gaseous Si(OMe)3(dmp), name: (3-dimethylaminopropyl)trimethoxysilane by ωB97M-V//ωB97X-D3(BJ) -> N(2p) character of the hole left by vertical ionisation 63 %, H(1s) character of the hole left by vertical ionisation 19 %, C(2p) character of the hole left by vertical ionisation 8 %, r.m.s. radius of the orbital that loses an electron on vertical ionisation 1.7 Å